## Ta$_{4}$CN (space group C2/m, no. 12), neutral hydrogen at an interstitial site, vs. pure elements, 36 atoms/cell
WC results
remark: doubtful: it includes the strain energy of another functional's geometry
formation energy: -0.21 eV

## Hf$_{4}$Nb$_{2}$C$_{3}$N$_{3}$ (space group P2/m, no. 10), neutral hafnium-site vacancy (site 2 of 2), vs. pure elements, 24 atoms/cell
DFT-r2SCAN results
formation energy: 4.70 eV

## La$_{2}$RhSi$_{3}$ (space group P6/mmm, no. 191), neutral nitrogen at an interstitial site, vs. pure elements, 24 atoms/cell
r2SCAN+SOC results
formation energy: -0.09 eV

## anti-Ruddlesden–Popper Ca$_{4}$Bi$_{2}$O, neutral calcium-site vacancy (10-fold site), vs. pure elements, 35 atoms/cell
PET-OMat-S (machine-learned potential) results
formation energy: 2.79 eV

## CuS$_{2}$ (space group R-3m, no. 166), neutral antisite sulfur on the copper sublattice, 24-atom cell, Cu-rich growth conditions
MS-PBEl results
remark: doubtful: it includes the strain energy of another functional's geometry
formation energy: 2.95 eV

## MgPb$_{2}$SSe$_{2}$ (space group P3m1, no. 156), neutral magnesium-site vacancy, vs. pure elements, 24 atoms/cell
MS-B86bl results
formation energy: 3.46 eV

## MgLaCuGa (space group F-43m, no. 216), neutral gallium-site vacancy, vs. pure elements, 32 atoms/cell
DFT-PBEsol results
remark: doubtful
formation energy: 1.12 eV

## Pb$_{3}$SnS$_{3}$Se (space group R3m, no. 160), neutral antisite lead on the selenium sublattice, vs. pure elements, 32 atoms/cell
MACE-MPA-0 (machine-learned potential) results
formation energy: 2.50 eV

## LiO (space group P-6m2, no. 187), neutral lithium-site vacancy (site 2 of 2), 48-atom cell, O-rich growth conditions
DFT-HSE06 results
remark: doubtful: it includes the strain energy of another functional's geometry
formation energy: 1.48 eV

## ScInZnSe$_{3}$ (space group Cmcm, no. 63), neutral antisite indium on the zinc sublattice, vs. pure elements, 36 atoms/cell
DFT-HSE06 results
remark: doubtful: it includes the strain energy of another functional's geometry
formation energy: 1.97 eV

## Ba$_{5}$BiAs$_{2}$ (space group I4/mcm, no. 140), neutral bismuth-site vacancy, vs. pure elements, 32 atoms/cell
vdW-DF-cx results
remark: doubtful: it includes the strain energy of another functional's geometry
formation energy: 4.81 eV

## Sr$_{2}$CuF$_{6}$ (space group Cmce, no. 64), neutral strontium-site vacancy, vs. pure elements, 36 atoms/cell
SevenNet-0 (machine-learned potential) results
formation energy: 10.51 eV